{"formula": "reaction Ni(CH2CHCH2)(Cp)* → Ni(cyclo[CCHCHCHCH])(CH2CHCH2)* + H* on Si-terminated NiSi2(111) precovered with 5.2 CH2CHCH2 per nm²", "case": "1.15 nm² of surface per periodic cell", "xc": "harmonic transition-state theory on rev-vdW-DF2", "remark": "this method missed its lab check on clean surfaces' barriers; the layer has a lower arrangement that the search missed; the saddle has no imaginary mode on a rigid slab; the surface itself rearranges; counts from the reactant's rearranged layer; the search may have missed a lower arrangement of the layer; a lower path may have been missed; may be too fast, as any rise to the separated fragments isn't counted", "log10 γ (reaction probability per gas-phase collision with the surface, no blocking by the layer, 300 °C)": -22.5}
{"formula": "an O vacancy near the interface of orthorhombic Hf0.5Zr0.5O2(100) on amorphous SiO2", "case": "0.6 Å into the amorphous SiO2 from interface 1, total charge +2, reaction: H in the O vacancy + H on a nearby anion → the vacancy + H2", "xc": "HSE06 + transition-state theory with a kT/h prefactor", "remark": "one path at one site in one model; more than one step, with one saddle converged; not checked against measurements", "base-10 logarithm of the zero-point-corrected forward rate in s⁻¹ at 125 °C": -13.4, "base-10 logarithm of the zero-point-corrected forward rate in s⁻¹ at 400 °C": -2.4}
{"formula": "clean TiN(100) surface", "case": "one impact of a neutral 15 eV Ar atom, normal-incidence trajectory aimed 0.1 Å off the highest atom (N), 0.10 Å from N at the top and 0.10 Å from Ti at depth 2.2 Å below the top, slab at 0 K", "xc": "r2SCAN molecular dynamics", "remark": "not checked against measurements; one trajectory, not a mean", "final kinetic energy of the scattered Ar atom [eV]": 4.85, "ratio of outgoing to incoming kinetic energy for scattered argon [%]": 32.3, "angle between the outgoing direction of the reflected Ar and the surface normal [degrees]": 13, "Ar scattering angle on reflection (0 = undeflected) [degrees]": 167}
{"formula": "amorphous In-Ga mixed oxide with a molar In-to-Ga ratio of 1:2", "case": "H atom (neighbours Ga at 1.54 Å (which has 3 O), Ga at 1.94 Å (5 O); nearest O at 2.34 and 2.57 Å) at an O vacancy holding one H (charge 0; as H on metal; the missing O was bonded to 1 In and 2 Ga; nearest metals Ga at 1.7 Å, Ga at 1.9 Å, Ga at 3.0 Å, Ga at 3.2 Å and In at 3.3 Å)", "xc": "LAK on r2SCAN geometries", "remark": "a learned potential made the glass; it may ionize in a larger cell; this form is never the stable one in HSE06", "l = 0 component of the spin population in the atom's PAW augmentation sphere [electrons]": 0.001}